Relaxed structures from a DFT study of these cases, among others:
- the reaction 1/2 Br2(g) → Br(surface) on initially bare Rh(100), after adsorbing 0.9 Br per nm²
- the reaction Br(g) → Br(surface) on initially bare Rh(100), after adsorbing 0.9 Br per nm²
- the reaction HBr(g) → Br(surface) + 1/2 H2(g) on initially bare Rh(100), after adsorbing 0.9 Br per nm²
- the removal of one surface atom as Rh(g) on initially bare Rh(100), after adsorbing 0.9 Br per nm²
- the removal of one surface atom as Rh(g) on bare Rh(100)
- the reaction 1/2 Br2(g) → Br(surface) on initially bare Rh(100), after adsorbing 3.5 Br per nm²
- the reaction Br(g) → Br(surface) on initially bare Rh(100), after adsorbing 3.5 Br per nm²
- the reaction HBr(g) → Br(surface) + 1/2 H2(g) on initially bare Rh(100), after adsorbing 3.5 Br per nm²

They can include metastable forms and reference structures, such as a clean host or a free molecule. Learned potentials proposed many of the starting structures, and made any amorphous part.

The starting surface (Rh80), relaxed in r2SCAN+rVV10 with the first 32 atoms held:
80
Lattice="10.7142 0 0 0 10.7142 0 0 0 27" pbc="T T F"
Rh 1.339 1.339 2
Rh 4.018 1.339 2
Rh 6.696 1.339 2
Rh 9.375 1.339 2
Rh 1.339 4.018 2
Rh 4.018 4.018 2
Rh 6.696 4.018 2
Rh 9.375 4.018 2
Rh 1.339 6.696 2
Rh 4.018 6.696 2
Rh 6.696 6.696 2
Rh 9.375 6.696 2
Rh 1.339 9.375 2
Rh 4.018 9.375 2
Rh 6.696 9.375 2
Rh 9.375 9.375 2
Rh 0 0 3.894
Rh 2.679 0 3.894
Rh 5.357 0 3.894
Rh 8.036 0 3.894
Rh 0 2.679 3.894
Rh 2.679 2.679 3.894
Rh 5.357 2.679 3.894
Rh 8.036 2.679 3.894
Rh 0 5.357 3.894
Rh 2.679 5.357 3.894
Rh 5.357 5.357 3.894
Rh 8.036 5.357 3.894
Rh 0 8.036 3.894
Rh 2.679 8.036 3.894
Rh 5.357 8.036 3.894
Rh 8.036 8.036 3.894
Rh 1.339 1.339 5.787
Rh 4.018 1.339 5.786
Rh 6.696 1.339 5.786
Rh 9.375 1.339 5.786
Rh 1.339 4.018 5.786
Rh 4.018 4.018 5.786
Rh 6.696 4.018 5.786
Rh 9.375 4.018 5.786
Rh 1.339 6.696 5.787
Rh 4.018 6.696 5.786
Rh 6.696 6.696 5.786
Rh 9.375 6.696 5.786
Rh 1.339 9.375 5.786
Rh 4.018 9.375 5.787
Rh 6.696 9.375 5.786
Rh 9.375 9.375 5.787
Rh 0 0 7.697
Rh 2.679 0 7.697
Rh 5.357 0 7.697
Rh 8.036 0 7.697
Rh 0 2.678 7.697
Rh 2.679 2.679 7.697
Rh 5.357 2.679 7.697
Rh 8.036 2.679 7.697
Rh 0 5.357 7.697
Rh 2.678 5.357 7.697
Rh 5.357 5.357 7.697
Rh 8.035 5.357 7.697
Rh 0 8.036 7.697
Rh 2.679 8.036 7.697
Rh 5.357 8.036 7.697
Rh 8.036 8.036 7.697
Rh 1.34 1.339 9.51
Rh 4.018 1.34 9.51
Rh 6.697 1.34 9.51
Rh 9.375 1.339 9.51
Rh 1.339 4.017 9.51
Rh 4.017 4.018 9.509
Rh 6.696 4.018 9.51
Rh 9.375 4.018 9.509
Rh 1.34 6.696 9.51
Rh 4.017 6.696 9.51
Rh 6.696 6.696 9.51
Rh 9.375 6.696 9.51
Rh 1.34 9.375 9.51
Rh 4.018 9.375 9.509
Rh 6.697 9.375 9.51
Rh 9.375 9.375 9.509

The surface at one coverage (BrRh80), relaxed in r2SCAN+rVV10 with the first 32 atoms held:
81
Lattice="10.7142 0 0 0 10.7142 0 0 0 27" pbc="T T F"
Rh 1.339 1.339 2
Rh 4.018 1.339 2
Rh 6.696 1.339 2
Rh 9.375 1.339 2
Rh 1.339 4.018 2
Rh 4.018 4.018 2
Rh 6.696 4.018 2
Rh 9.375 4.018 2
Rh 1.339 6.696 2
Rh 4.018 6.696 2
Rh 6.696 6.696 2
Rh 9.375 6.696 2
Rh 1.339 9.375 2
Rh 4.018 9.375 2
Rh 6.696 9.375 2
Rh 9.375 9.375 2
Rh 0 0 3.894
Rh 2.679 0 3.894
Rh 5.357 0 3.894
Rh 8.036 0 3.894
Rh 0 2.679 3.894
Rh 2.679 2.679 3.894
Rh 5.357 2.679 3.894
Rh 8.036 2.679 3.894
Rh 0 5.357 3.894
Rh 2.679 5.357 3.894
Rh 5.357 5.357 3.894
Rh 8.036 5.357 3.894
Rh 0 8.036 3.894
Rh 2.679 8.036 3.894
Rh 5.357 8.036 3.894
Rh 8.036 8.036 3.894
Rh 1.341 1.341 5.788
Rh 4.02 1.337 5.79
Rh 6.694 1.337 5.79
Rh 9.373 1.341 5.788
Rh 1.334 4.024 5.78
Rh 4.016 4.016 5.788
Rh 6.698 4.016 5.788
Rh 9.381 4.024 5.78
Rh 1.334 6.691 5.78
Rh 4.016 6.699 5.788
Rh 6.698 6.699 5.788
Rh 9.381 6.691 5.78
Rh 1.341 9.373 5.788
Rh 4.02 9.377 5.79
Rh 6.694 9.377 5.79
Rh 9.373 9.373 5.788
Rh 0 0 7.685
Rh 2.675 0 7.697
Rh 5.357 0 7.71
Rh 8.04 0 7.697
Rh 0 2.684 7.688
Rh 2.688 2.669 7.709
Rh 5.357 2.682 7.697
Rh 8.026 2.669 7.709
Rh 0 5.357 7.693
Rh 2.673 5.357 7.688
Rh 5.357 5.357 7.685
Rh 8.041 5.357 7.688
Rh 0 8.03 7.688
Rh 2.688 8.045 7.709
Rh 5.357 8.032 7.697
Rh 8.026 8.045 7.709
Rh 1.317 1.343 9.507
Rh 9.397 1.343 9.507
Rh 3.976 1.381 9.54
Rh 6.738 1.381 9.54
Rh 1.336 4.021 9.51
Rh 4.014 4.04 9.507
Rh 6.7 4.04 9.507
Rh 9.379 4.021 9.51
Rh 1.336 6.693 9.51
Rh 4.014 6.674 9.507
Rh 6.7 6.674 9.507
Rh 9.379 6.693 9.51
Rh 3.976 9.333 9.54
Rh 6.738 9.333 9.54
Rh 1.317 9.371 9.507
Rh 9.397 9.371 9.507
Br 5.357 0 11.266

The surface at one coverage (Br4Rh80), relaxed in r2SCAN+rVV10 with the first 32 atoms held:
84
Lattice="10.7142 0 0 0 10.7142 0 0 0 27" pbc="T T F"
Rh 1.339 1.339 2
Rh 4.018 1.339 2
Rh 6.696 1.339 2
Rh 9.375 1.339 2
Rh 1.339 4.018 2
Rh 4.018 4.018 2
Rh 6.696 4.018 2
Rh 9.375 4.018 2
Rh 1.339 6.696 2
Rh 4.018 6.696 2
Rh 6.696 6.696 2
Rh 9.375 6.696 2
Rh 1.339 9.375 2
Rh 4.018 9.375 2
Rh 6.696 9.375 2
Rh 9.375 9.375 2
Rh 0 0 3.894
Rh 2.679 0 3.894
Rh 5.357 0 3.894
Rh 8.036 0 3.894
Rh 0 2.679 3.894
Rh 2.679 2.679 3.894
Rh 5.357 2.679 3.894
Rh 8.036 2.679 3.894
Rh 0 5.357 3.894
Rh 2.679 5.357 3.894
Rh 5.357 5.357 3.894
Rh 8.036 5.357 3.894
Rh 0 8.036 3.894
Rh 2.679 8.036 3.894
Rh 5.357 8.036 3.894
Rh 8.036 8.036 3.894
Rh 1.343 1.343 5.786
Rh 4.014 1.343 5.786
Rh 6.7 1.343 5.786
Rh 9.371 1.343 5.786
Rh 1.343 4.014 5.785
Rh 4.014 4.014 5.785
Rh 6.7 4.014 5.785
Rh 9.371 4.014 5.785
Rh 1.343 6.7 5.786
Rh 4.014 6.7 5.786
Rh 6.7 6.7 5.786
Rh 9.371 6.7 5.786
Rh 1.343 9.371 5.785
Rh 4.014 9.371 5.785
Rh 6.7 9.371 5.785
Rh 9.371 9.371 5.785
Rh 0 0 7.742
Rh 2.679 0 7.681
Rh 5.357 0 7.742
Rh 8.036 0 7.681
Rh 0 2.679 7.681
Rh 2.679 2.679 7.684
Rh 5.357 2.679 7.681
Rh 8.036 2.679 7.684
Rh 0 5.357 7.742
Rh 2.679 5.357 7.681
Rh 5.357 5.357 7.742
Rh 8.036 5.357 7.681
Rh 0 8.036 7.681
Rh 2.679 8.036 7.684
Rh 5.357 8.036 7.681
Rh 8.036 8.036 7.684
Rh 1.318 1.318 9.531
Rh 4.039 1.318 9.531
Rh 6.675 1.318 9.531
Rh 9.396 1.318 9.531
Rh 1.318 4.039 9.531
Rh 4.039 4.039 9.531
Rh 6.675 4.039 9.531
Rh 9.396 4.039 9.531
Rh 1.318 6.675 9.531
Rh 4.039 6.675 9.531
Rh 6.675 6.675 9.531
Rh 9.396 6.675 9.531
Rh 1.318 9.396 9.531
Rh 4.039 9.396 9.531
Rh 6.675 9.396 9.531
Rh 9.396 9.396 9.531
Br 2.679 2.679 11.281
Br 8.036 2.679 11.281
Br 2.679 8.036 11.281
Br 8.036 8.036 11.281

The surface at one coverage (Br8Rh80, net moment 8.4 μB), relaxed in r2SCAN+rVV10 with the first 32 atoms held:
88
Lattice="10.7142 0 0 0 10.7142 0 0 0 27" pbc="T T F"
Rh 1.339 1.339 2
Rh 4.018 1.339 2
Rh 6.696 1.339 2
Rh 9.375 1.339 2
Rh 1.339 4.018 2
Rh 4.018 4.018 2
Rh 6.696 4.018 2
Rh 9.375 4.018 2
Rh 1.339 6.696 2
Rh 4.018 6.696 2
Rh 6.696 6.696 2
Rh 9.375 6.696 2
Rh 1.339 9.375 2
Rh 4.018 9.375 2
Rh 6.696 9.375 2
Rh 9.375 9.375 2
Rh 0 0 3.894
Rh 2.679 0 3.894
Rh 5.357 0 3.894
Rh 8.036 0 3.894
Rh 0 2.679 3.894
Rh 2.679 2.679 3.894
Rh 5.357 2.679 3.894
Rh 8.036 2.679 3.894
Rh 0 5.357 3.894
Rh 2.679 5.357 3.894
Rh 5.357 5.357 3.894
Rh 8.036 5.357 3.894
Rh 0 8.036 3.894
Rh 2.679 8.036 3.894
Rh 5.357 8.036 3.894
Rh 8.036 8.036 3.894
Rh 1.339 1.339 5.784
Rh 4.018 1.339 5.784
Rh 6.696 1.339 5.784
Rh 9.375 1.339 5.784
Rh 1.339 4.018 5.784
Rh 4.018 4.018 5.784
Rh 6.696 4.018 5.784
Rh 9.375 4.018 5.784
Rh 1.339 6.696 5.784
Rh 4.018 6.696 5.784
Rh 6.696 6.696 5.784
Rh 9.375 6.696 5.784
Rh 1.339 9.375 5.784
Rh 4.018 9.375 5.784
Rh 6.696 9.375 5.784
Rh 9.375 9.375 5.784
Rh 0 0 7.642
Rh 5.357 0 7.642
Rh 2.678 2.678 7.642
Rh 8.036 2.679 7.642
Rh 0 5.357 7.642
Rh 5.357 5.357 7.642
Rh 2.678 8.036 7.642
Rh 8.036 8.036 7.642
Rh 2.678 0 7.739
Rh 8.036 0 7.739
Rh 0 2.678 7.739
Rh 5.357 2.679 7.739
Rh 2.678 5.357 7.739
Rh 8.036 5.357 7.739
Rh 0 8.036 7.739
Rh 5.357 8.036 7.739
Rh 1.339 1.339 9.549
Rh 4.018 1.339 9.549
Rh 6.696 1.339 9.549
Rh 9.375 1.339 9.55
Rh 1.339 4.018 9.55
Rh 4.018 4.018 9.549
Rh 6.696 4.018 9.55
Rh 9.375 4.018 9.549
Rh 1.339 6.696 9.549
Rh 4.018 6.696 9.55
Rh 6.696 6.696 9.549
Rh 9.375 6.696 9.55
Rh 1.339 9.375 9.549
Rh 4.018 9.375 9.549
Rh 6.696 9.375 9.55
Rh 9.375 9.375 9.549
Br 2.68 -0.001 11.359
Br 8.037 -0.001 11.359
Br 0.001 2.678 11.359
Br 5.358 2.678 11.359
Br 2.68 5.356 11.359
Br 8.037 5.356 11.359
Br 0.001 8.035 11.359
Br 5.358 8.035 11.359

The surface at one coverage (Br8Rh80, net moment 8.5 μB), relaxed in r2SCAN+rVV10 with the first 32 atoms held:
88
Lattice="10.7142 0 0 0 10.7142 0 0 0 27" pbc="T T F"
Rh 1.339 1.339 2
Rh 4.018 1.339 2
Rh 6.696 1.339 2
Rh 9.375 1.339 2
Rh 1.339 4.018 2
Rh 4.018 4.018 2
Rh 6.696 4.018 2
Rh 9.375 4.018 2
Rh 1.339 6.696 2
Rh 4.018 6.696 2
Rh 6.696 6.696 2
Rh 9.375 6.696 2
Rh 1.339 9.375 2
Rh 4.018 9.375 2
Rh 6.696 9.375 2
Rh 9.375 9.375 2
Rh 0 0 3.894
Rh 2.679 0 3.894
Rh 5.357 0 3.894
Rh 8.036 0 3.894
Rh 0 2.679 3.894
Rh 2.679 2.679 3.894
Rh 5.357 2.679 3.894
Rh 8.036 2.679 3.894
Rh 0 5.357 3.894
Rh 2.679 5.357 3.894
Rh 5.357 5.357 3.894
Rh 8.036 5.357 3.894
Rh 0 8.036 3.894
Rh 2.679 8.036 3.894
Rh 5.357 8.036 3.894
Rh 8.036 8.036 3.894
Rh 1.339 1.339 5.784
Rh 4.018 1.339 5.784
Rh 6.696 1.339 5.784
Rh 9.375 1.339 5.784
Rh 1.339 4.018 5.784
Rh 4.018 4.018 5.784
Rh 6.696 4.018 5.784
Rh 9.375 4.018 5.784
Rh 1.339 6.696 5.784
Rh 4.018 6.696 5.784
Rh 6.696 6.696 5.784
Rh 9.375 6.696 5.784
Rh 1.339 9.375 5.784
Rh 4.018 9.375 5.784
Rh 6.696 9.375 5.784
Rh 9.375 9.375 5.784
Rh 0 0 7.642
Rh 5.357 0 7.642
Rh 2.678 2.679 7.642
Rh 8.036 2.679 7.642
Rh 0 5.357 7.642
Rh 5.357 5.357 7.642
Rh 2.678 8.036 7.642
Rh 8.036 8.036 7.642
Rh 2.678 0 7.739
Rh 8.036 0 7.739
Rh 0 2.679 7.739
Rh 5.357 2.679 7.739
Rh 2.678 5.357 7.739
Rh 8.036 5.357 7.739
Rh 0 8.036 7.739
Rh 5.357 8.036 7.739
Rh 1.339 1.339 9.549
Rh 4.018 1.339 9.549
Rh 6.696 1.339 9.549
Rh 9.375 1.339 9.549
Rh 1.339 4.018 9.549
Rh 4.018 4.018 9.549
Rh 6.696 4.018 9.549
Rh 9.375 4.018 9.549
Rh 1.339 6.696 9.549
Rh 4.018 6.696 9.549
Rh 6.696 6.696 9.549
Rh 9.375 6.696 9.549
Rh 1.339 9.375 9.549
Rh 4.018 9.375 9.549
Rh 6.696 9.375 9.549
Rh 9.375 9.375 9.549
Br 2.679 -0.001 11.361
Br 8.036 0 11.361
Br 0.001 2.678 11.361
Br 5.358 2.678 11.361
Br 2.679 5.357 11.361
Br 8.037 5.356 11.361
Br 0.001 8.035 11.361
Br 5.358 8.035 11.361

The surface at one coverage (Br12Rh80, net moment 7.4 μB), relaxed in r2SCAN+rVV10 with the first 32 atoms held:
92
Lattice="10.7142 0 0 0 10.7142 0 0 0 27" pbc="T T F"
Rh 1.339 1.339 2
Rh 4.018 1.339 2
Rh 6.696 1.339 2
Rh 9.375 1.339 2
Rh 1.339 4.018 2
Rh 4.018 4.018 2
Rh 6.696 4.018 2
Rh 9.375 4.018 2
Rh 1.339 6.696 2
Rh 4.018 6.696 2
Rh 6.696 6.696 2
Rh 9.375 6.696 2
Rh 1.339 9.375 2
Rh 4.018 9.375 2
Rh 6.696 9.375 2
Rh 9.375 9.375 2
Rh 0 0 3.894
Rh 2.679 0 3.894
Rh 5.357 0 3.894
Rh 8.036 0 3.894
Rh 0 2.679 3.894
Rh 2.679 2.679 3.894
Rh 5.357 2.679 3.894
Rh 8.036 2.679 3.894
Rh 0 5.357 3.894
Rh 2.679 5.357 3.894
Rh 5.357 5.357 3.894
Rh 8.036 5.357 3.894
Rh 0 8.036 3.894
Rh 2.679 8.036 3.894
Rh 5.357 8.036 3.894
Rh 8.036 8.036 3.894
Rh 1.339 1.343 5.773
Rh 4.026 1.343 5.77
Rh 6.694 1.342 5.778
Rh 9.371 1.34 5.782
Rh 1.336 4.02 5.775
Rh 4.016 4.014 5.786
Rh 6.692 4.02 5.779
Rh 9.376 4.015 5.788
Rh 1.338 6.697 5.786
Rh 4.021 6.703 5.787
Rh 6.695 6.7 5.782
Rh 9.383 6.697 5.792
Rh 1.338 9.367 5.783
Rh 4.022 9.37 5.789
Rh 6.697 9.371 5.79
Rh 9.375 9.368 5.788
Rh 2.705 0.022 7.648
Rh 5.364 2.675 7.643
Rh 0 2.676 7.655
Rh 2.652 2.7 7.677
Rh 8.076 2.667 7.703
Rh 2.695 5.342 7.673
Rh 8.016 5.329 7.668
Rh 5.356 5.405 7.703
Rh 10.713 5.354 7.731
Rh 2.68 8.041 7.743
Rh 5.361 8.038 7.674
Rh 8.037 8.032 7.733
Rh 10.687 8.064 7.669
Rh 5.366 10.672 7.705
Rh 8.037 10.7 7.695
Rh 10.71 10.71 7.702
Rh 1.349 1.318 9.476
Rh 4.002 1.341 9.473
Rh 6.716 1.324 9.476
Rh 9.372 1.27 9.531
Rh 4.005 4.027 9.478
Rh 6.709 4.022 9.474
Rh 1.323 6.71 9.527
Rh 9.377 6.706 9.505
Rh 1.31 9.424 9.513
Rh 1.368 3.999 9.61
Rh 9.347 4.001 9.595
Rh 3.988 6.675 9.595
Rh 6.714 6.665 9.596
Rh 4.013 9.419 9.593
Rh 6.743 9.395 9.561
Br 10.332 10.295 11.1
Br 5.356 2.709 11.22
Br 8.135 8.043 11.172
Br 0.017 5.447 11.3
Br 2.53 8.104 11.289
Br 1.924 2.466 11.613
Br 5.321 6.089 11.633
Br 5.413 10.029 11.608
Br 8.79 2.571 11.667
Rh 0.006 1.387 12.85
Br 1.742 0.043 13.897
Br 8.961 0.246 14.09
Br 0.141 3.211 14.429

The surface at one coverage (Br12Rh80, net moment 6.4 μB), relaxed in r2SCAN+rVV10 with the first 32 atoms held:
92
Lattice="10.7142 0 0 0 10.7142 0 0 0 27" pbc="T T F"
Rh 1.339 1.339 2
Rh 4.018 1.339 2
Rh 6.696 1.339 2
Rh 9.375 1.339 2
Rh 1.339 4.018 2
Rh 4.018 4.018 2
Rh 6.696 4.018 2
Rh 9.375 4.018 2
Rh 1.339 6.696 2
Rh 4.018 6.696 2
Rh 6.696 6.696 2
Rh 9.375 6.696 2
Rh 1.339 9.375 2
Rh 4.018 9.375 2
Rh 6.696 9.375 2
Rh 9.375 9.375 2
Rh 0 0 3.894
Rh 2.679 0 3.894
Rh 5.357 0 3.894
Rh 8.036 0 3.894
Rh 0 2.679 3.894
Rh 2.679 2.679 3.894
Rh 5.357 2.679 3.894
Rh 8.036 2.679 3.894
Rh 0 5.357 3.894
Rh 2.679 5.357 3.894
Rh 5.357 5.357 3.894
Rh 8.036 5.357 3.894
Rh 0 8.036 3.894
Rh 2.679 8.036 3.894
Rh 5.357 8.036 3.894
Rh 8.036 8.036 3.894
Rh 1.34 1.34 5.791
Rh 4.015 1.336 5.782
Rh 6.694 1.339 5.782
Rh 9.376 1.343 5.786
Rh 1.336 4.015 5.782
Rh 4.018 4.018 5.773
Rh 6.694 4.019 5.779
Rh 9.372 4.022 5.78
Rh 1.339 6.694 5.782
Rh 4.019 6.694 5.779
Rh 6.699 6.699 5.788
Rh 9.375 6.698 5.779
Rh 1.343 9.376 5.786
Rh 4.022 9.372 5.78
Rh 6.698 9.375 5.779
Rh 9.372 9.372 5.776
Rh 8.038 0.005 7.642
Rh 5.345 2.677 7.642
Rh 2.677 5.345 7.642
Rh 8.039 5.36 7.648
Rh 0.004 8.038 7.642
Rh 5.36 8.039 7.648
Rh 0.004 0.004 7.719
Rh 2.654 0.025 7.672
Rh 5.35 0.004 7.735
Rh 0.025 2.654 7.672
Rh 2.667 2.667 7.727
Rh 8.026 2.689 7.718
Rh 0.004 5.35 7.735
Rh 5.357 5.357 7.727
Rh 2.689 8.026 7.718
Rh 8.037 8.037 7.736
Rh 3.981 1.34 9.528
Rh 9.375 1.349 9.506
Rh 1.34 3.981 9.528
Rh 4.001 4.001 9.53
Rh 6.695 4.016 9.548
Rh 9.384 4.006 9.542
Rh 4.016 6.695 9.548
Rh 1.349 9.376 9.506
Rh 4.006 9.384 9.542
Rh 9.403 9.402 9.543
Rh 6.689 1.343 9.55
Rh 1.343 6.689 9.55
Rh 6.703 6.703 9.553
Rh 9.385 6.702 9.56
Rh 6.702 9.385 9.56
Br 0.197 0.197 11.044
Br 2.62 2.62 11.202
Br 5.332 0.001 11.299
Br 8.05 2.678 11.293
Br 0.001 5.332 11.299
Br 5.359 5.358 11.323
Br 2.678 8.049 11.293
Br 8.063 8.063 11.28
Rh 0.014 0.013 13.363
Br 8.265 0.003 13.455
Br 0.003 8.265 13.455
Br 10.711 2.466 13.626
Br 2.466 10.711 13.626

A gas (Br4Rh, net moment 1 μB), relaxed in r2SCAN+rVV10:
5
Br4Rh
Rh -0.119 -0.212 -0.004
Br 2.163 0.152 0.004
Br -1.012 1.92 0.026
Br -0.514 -0.96 2.185
Br -0.519 -0.9 -2.212

The surface at one coverage (Br16Rh80, net moment 7.5 μB), relaxed in r2SCAN+rVV10 with the first 32 atoms held:
96
Lattice="10.7142 0 0 0 10.7142 0 0 0 27" pbc="T T F"
Rh 1.339 1.339 2
Rh 4.018 1.339 2
Rh 6.696 1.339 2
Rh 9.375 1.339 2
Rh 1.339 4.018 2
Rh 4.018 4.018 2
Rh 6.696 4.018 2
Rh 9.375 4.018 2
Rh 1.339 6.696 2
Rh 4.018 6.696 2
Rh 6.696 6.696 2
Rh 9.375 6.696 2
Rh 1.339 9.375 2
Rh 4.018 9.375 2
Rh 6.696 9.375 2
Rh 9.375 9.375 2
Rh 0 0 3.894
Rh 2.679 0 3.894
Rh 5.357 0 3.894
Rh 8.036 0 3.894
Rh 0 2.679 3.894
Rh 2.679 2.679 3.894
Rh 5.357 2.679 3.894
Rh 8.036 2.679 3.894
Rh 0 5.357 3.894
Rh 2.679 5.357 3.894
Rh 5.357 5.357 3.894
Rh 8.036 5.357 3.894
Rh 0 8.036 3.894
Rh 2.679 8.036 3.894
Rh 5.357 8.036 3.894
Rh 8.036 8.036 3.894
Rh 1.327 1.343 5.772
Rh 4.026 1.345 5.782
Rh 6.69 1.349 5.783
Rh 9.373 1.355 5.771
Rh 1.337 4.01 5.787
Rh 4.018 4.025 5.779
Rh 6.7 4.021 5.806
Rh 9.383 4.022 5.773
Rh 1.344 6.694 5.785
Rh 4.021 6.693 5.764
Rh 6.688 6.688 5.786
Rh 9.372 6.683 5.77
Rh 1.348 9.381 5.785
Rh 4.022 9.375 5.785
Rh 6.679 9.359 5.798
Rh 9.384 9.371 5.784
Rh 8.062 0.013 7.623
Rh 2.666 0 7.672
Rh 2.696 2.675 7.671
Rh 5.392 2.667 7.732
Rh 8.017 2.679 7.68
Rh 10.701 2.681 7.697
Rh 5.354 5.338 7.69
Rh 8.017 5.348 7.728
Rh 0.001 5.373 7.662
Rh 2.669 5.359 7.694
Rh 0.005 8.047 7.71
Rh 2.655 8.033 7.666
Rh 5.363 8.041 7.701
Rh 8.031 8.035 7.652
Rh 0.02 10.685 7.672
Rh 5.356 10.701 7.717
Rh 1.35 1.247 9.518
Rh 3.998 1.34 9.494
Rh 9.36 1.31 9.479
Rh 1.382 4.033 9.505
Rh 4.024 3.988 9.534
Rh 9.377 4.028 9.546
Rh 3.976 6.69 9.495
Rh 6.675 6.761 9.522
Rh 9.41 6.761 9.475
Rh 3.898 9.386 9.48
Rh 9.259 9.361 9.502
Rh 6.669 3.979 9.577
Rh 1.341 6.68 9.554
Br 7.091 10.689 9.902
Br 1.674 9.628 10.656
Br 5.28 8.077 11.178
Br 0.019 2.652 11.259
Br 8.136 5.563 11.268
Br 6.817 2.568 11.692
Br 3.608 1.247 11.932
Br 4.019 4.745 11.881
Br 1.098 6.515 11.997
Br 9.341 9.036 11.991
Rh 0.895 8.813 12.952
Rh 4.947 2.917 13.238
Br 0.685 0.317 14.036
Br 3.165 8.804 13.999
Rh 3.108 0.54 14.385
Br 6.228 4.528 14.535
Br 5.557 0.92 14.656
Br 2.981 2.986 14.786
Br 10.633 7.749 14.903

The surface at one coverage (Br16Rh80, net moment 6.7 μB), relaxed in r2SCAN+rVV10 with the first 32 atoms held:
96
Lattice="10.7142 0 0 0 10.7142 0 0 0 27" pbc="T T F"
Rh 1.339 1.339 2
Rh 4.018 1.339 2
Rh 6.696 1.339 2
Rh 9.375 1.339 2
Rh 1.339 4.018 2
Rh 4.018 4.018 2
Rh 6.696 4.018 2
Rh 9.375 4.018 2
Rh 1.339 6.696 2
Rh 4.018 6.696 2
Rh 6.696 6.696 2
Rh 9.375 6.696 2
Rh 1.339 9.375 2
Rh 4.018 9.375 2
Rh 6.696 9.375 2
Rh 9.375 9.375 2
Rh 0 0 3.894
Rh 2.679 0 3.894
Rh 5.357 0 3.894
Rh 8.036 0 3.894
Rh 0 2.679 3.894
Rh 2.679 2.679 3.894
Rh 5.357 2.679 3.894
Rh 8.036 2.679 3.894
Rh 0 5.357 3.894
Rh 2.679 5.357 3.894
Rh 5.357 5.357 3.894
Rh 8.036 5.357 3.894
Rh 0 8.036 3.894
Rh 2.679 8.036 3.894
Rh 5.357 8.036 3.894
Rh 8.036 8.036 3.894
Rh 1.337 1.338 5.777
Rh 4.012 1.337 5.771
Rh 6.697 1.343 5.781
Rh 9.382 1.34 5.778
Rh 1.335 4.013 5.78
Rh 4.019 4.013 5.774
Rh 6.694 4.023 5.786
Rh 9.367 4.026 5.773
Rh 1.34 6.692 5.774
Rh 4.017 6.691 5.779
Rh 6.696 6.7 5.794
Rh 9.377 6.697 5.769
Rh 1.339 9.378 5.78
Rh 4.023 9.365 5.772
Rh 6.701 9.377 5.779
Rh 9.373 9.379 5.764
Rh 0 8.035 7.626
Rh 2.666 0.019 7.656
Rh 5.348 -0.001 7.694
Rh 10.71 -0.001 7.707
Rh 0.02 2.654 7.662
Rh 2.681 2.68 7.704
Rh 5.385 2.71 7.669
Rh 8.033 2.679 7.705
Rh 0.004 5.346 7.712
Rh 7.993 5.337 7.682
Rh 2.712 5.377 7.663
Rh 5.348 5.371 7.71
Rh 2.696 8.031 7.708
Rh 5.363 8.042 7.675
Rh 8.03 8.04 7.704
Rh 8.002 10.69 7.662
Rh 4.018 1.345 9.484
Rh 6.687 1.311 9.47
Rh 9.354 1.337 9.486
Rh 1.358 3.997 9.502
Rh 4.033 4.021 9.48
Rh 9.373 4.007 9.496
Rh 1.353 6.694 9.5
Rh 6.679 6.713 9.458
Rh 9.353 6.703 9.507
Rh 1.353 9.371 9.489
Rh 4.03 9.387 9.475
Rh 9.367 9.382 9.501
Br 0.135 0.134 11.11
Br 7.894 2.789 11.112
Br 5.375 5.359 11.053
Br 2.851 7.891 11.109
Br 2.663 2.638 11.19
Br 7.934 8.119 11.152
Br 5.428 10.635 11.165
Br 10.699 5.34 11.282
Rh 8.028 2.663 13.681
Rh 5.351 5.339 13.668
Rh 2.681 8.017 13.675
Br 0.176 8.199 13.748
Rh 0.001 10.702 13.662
Br 8.213 0.161 13.783
Br 5.523 2.837 13.82
Br 2.849 5.512 13.83
Br 2.504 10.516 13.837
Br 10.528 2.49 13.858
Br 7.85 5.165 13.855
Br 5.18 7.836 13.879
